Computed values

compound; space group; theory; volume [Å³ per atom]
Rb2NaLiSe2; No. 115; r2SCAN meta-GGA; 29.0
TaWV2Ge2; No. 99; r2SCAN+D3(BJ); 14.6
Ba2NF; No. 166; BLYP; 24.8
ZrSn2S4Se2; No. 156; PET-OMat-S+D3(BJ) (machine-learned potential); 23.2